Calculated properties

At the r2SCAN+rVV10 level, rock salt-type GaN:Li,P (12.5% Li, 12.5% P, relative to all cations) (zero external stress, random alloy modelled by one Ga36Li6P6N48 SQS) shows an average AIM (Bader) charge of Ga of 1.73 e, an average AIM (Bader) charge of P of 3.10 e, an average AIM (Bader) charge of Li of 0.89 e and an average AIM (Bader) charge of N of -1.79 e. At the r2SCAN+rVV10 level, perovskite CaTiO3 with 1 W for Ti and 1 Ca vacancy in 8 formula units (lowest arrangement found, stress-free, space group P1) (remark: not checked against measurements) shows a calculated band gap of 2.45 eV.